KLi7O4 (P-43m) by MACE-MPA-0 (machine-learned potential) -> mean atomic volume 10.2 Å^3/atom
MgIrRhAl (F-43m), (110) surface, 4.3 Å film by PET-OMat-S (machine-learned potential) -> surface formation energy 1.74 J/m²
Ca2CuO3 (Immm) by MS1 -> DOS within ~0.4 eV of E_F 0.125 states/eV per atom
ZnSnSi2O7 (C2/c), neutral Sn self-interstitial (Sn_i), vs. pure elements, 44 atoms/cell by PBEsol+D3(BJ) (remark: doubtful: it includes the strain energy of another functional's geometry) -> formation enthalpy 3.61 eV
NaTlO2 (I41/amd) by r2SCAN -> a 4.805 Å, lattice constant c 9.303 Å, calculated density 8.022 g cm⁻³, mean nearest-neighbour distance 2.213 Å, separation of the closest pair of atoms 2.147 Å
CaSn3S4 (Cmmm), As substituting for S (next to 2 Ca and 4 Sn), 1 in 16 by r2SCAN -> computed electronic gap between occupied and empty levels 0.000 eV
MgCd5S6 (P3m1), neutral Cd-on-Mg antisite, 48-atom cell, from the pure elements by r2SCAN -> formation enthalpy 1.65 eV
ZnN6 (C2), neutral N vacancy (site 6 of 8), 42-atom cell, Zn-rich by LDA (remark: doubtful: it includes the strain energy of another functional's geometry) -> formation enthalpy 0.70 eV
Y3Ag2In(101) surface (P4/mmm), 3.4 Å thick film by LDA -> DOS within ~0.2 eV of E_F 1.417 states/eV per atom
hexagonal BaFeO3, B substitutional on O (BO) (site 1 of 2), 1 of 18 replaced by r2SCAN (remark: doubtful) -> energy of substitution 1.37 eV
Rb2Sr4Bi2O9F (Pmmm), middle pair by HSE06 (remark: doubtful: the cell's symmetry or starting geometry may have kept it from a lower structure) -> computed electronic gap between occupied and empty levels 0.000 eV
TaRh2Al(110) surface (P4/mmm), 6.1 Å thick film by LDA -> computed E_gap 0.00 eV
vacancy-ordered double perovskite Rb2HfCl6 (Fm-3m), Sc substituting for Hf, 1 in 4 by PBEsol -> energy of substitution 1.87 eV
Mg3Ag4Al (I4/mmm), Au substitutional on Mg (AuMg) (14-fold site), with 16.7% gold by r2SCAN -> a 4.573 Å, lattice constant c 13.23 Å, doped-site bond distance d_avg, averaged over the 14 nearest neighbours 3.038 Å, lattice volume change on a per-atom basis -0.841 %
W6P5N (P-62m) by r2SCAN -> ΔE_f -0.26 eV atom⁻¹
LaO2(010) surface (C2/m), 10.2 Å thick film by HSE06 -> computed E_gap 3.68 eV